Simulation summary

CsRbPb2Bi2 (Imm2) / PET-OMAD-S (machine-learned potential) (remark: without LO-TO splitting) / highest optical phonon frequency at Γ: 92 cm^-1
monoclinic CuZnF5 (C2/c, No. 15), Cl replacing F (Cl_F) (site 1 of 3), substituted fraction x = 1/20 / HSE06 (remark: not the ground state) / calculated max. energy gap near E_F: 3.327 eV / calculated energy of the lowest unoccupied state relative to the highest occupied state: 1.663 eV / net spin magnetization integrated over the cell: 8 μ_B / highest spin moment of any atom: 1.326 μ_B
orthorhombic La3AgAu (Cmcm, No. 63) / PBEsol / B_0: 47 GPa
BaMg2Sb2 (C2/c), Se substituting for Sb, 1 in 16 / r²SCAN / highest spin moment of any atom: 0.018 μ_B
tetragonal anhydrous lithium hydroxide (LiOH) (P4/nmm, No. 129), neutral Li self-interstitial (Li_i), 48-atom host supercell, chemical potentials taken from the elemental phases / HSE06+D3(BJ) (remark: doubtful: it includes the strain energy of another functional's geometry) / ΔE_f: 1.14 eV
orthorhombic MnPt3O6 (Cmmm, No. 65), neutral O self-interstitial (O_i), 30-atom host supercell / PBEsol+DMFT (remark: not the ground state) / largest paramagnetic-state d-shell local moment at long times: 4.824 μ_B / instantaneous d-shell moment (maximum over sites): 4.842 μ_B
trigonal CoPtNi2Si5(11-20) slab (P3m1, No. 156), 7.5-Å-thick slab / r2SCAN+rVV10 / work function: 4.92 eV
orthorhombic VMo11(0 0 1) slab (Immm, No. 71), 19.8-Å-thick slab / r²SCAN / surface energy σ: 3.01 J/m^2
zinc-blende aluminium arsenide (F-43m, No. 216), Ni replacing Al (Ni_Al), substituted fraction x = 1/16 / r²SCAN / a-axis lattice constant: 5.664 Å / average distance from the dopant site to its 4 nearest neighbors: 2.374 Å / ΔV_atom/V_atom: -0.746 %
8H-carborundum (P6_3mc, No. 186), Br replacing C (Br_C) (site 3 of 4), x_Br = 12.5% / PBEsol / calculated energy of the lowest unoccupied state relative to the highest occupied state: 0.000 eV
monoclinic ordered MoSe0.5S1.5 (Pm, No. 6), two-dimensional crystal, 2-layer-thick film / LDA (remark: doubtful) / electron affinity χ: 4.82 eV
orthorhombic Mg2AgPd3Zn2 (Fmmm, No. 69) / HSE06 (remark: doubtful: it relaxed to a cell whose proportions differ from the given one's by over 8%) / calculated VBM–CBM gap: 0.00 eV